Sc<sub>4</sub>AsS<sub>4</sub> (I4/m)
functional: SCAN
density of electronic states g(E) within roughly 0.2 eV on either side of the Fermi level: 0.284 states/eV per atom

mercury lead tin telluride (HgPb<sub>2</sub>Sn<sub>2</sub>Te<sub>5</sub>) (Imm2)
functional: DFT-PBEsol
density of electronic states g(E) within roughly 0.2 eV on either side of the Fermi level: 0.270 states/eV per atom

platinum phosphide (Pt<sub>3</sub>P<sub>2</sub>) (P-4m2), same cell size and shape as Rh<sub>3</sub>P<sub>2</sub>
functional: BEEF-vdW
density of electronic states g(E) within roughly 0.2 eV on either side of the Fermi level: 0.574 states/eV per atom

chromium carbide (CrC) (Fm-3m), (110) in-plane biaxial strain of -1.6%
functional: revTPSS
density of electronic states g(E) within roughly 0.2 eV on either side of the Fermi level: 0.814 states/eV per atom
average Fermi velocity: 2.568 10⁵ m/s
spin polarization near the Fermi level: 57.83 %
maximum atom-resolved spin moment: 1.735 μ_B